SrCa3Al8 (R3m, no. 160) by r2SCAN => absorption cross section per unit volume of a small sphere in water from 400 to 700 nm 18 μm²/μm³, absorption cross section per unit volume of a small sphere in water from 700 to 1350 nm 5.3 μm²/μm³